Simulation summary

one adsorbed Au atom on an W(211) substrate was studied in PBEsol, where its minimum adatom–W distance at the TS of the lowest-barrier hop equals 2.70 Å, its zTS − z_top(clean) for the lowest-barrier hop equals 1.46 Å, its Bader charge in the transition state (TS) of the easiest hop equals -0.58 e and its absolute value of the Hirshfeld-projected spin moment on the adatom, easiest-hop TS equals 0.00 Bohr magnetons.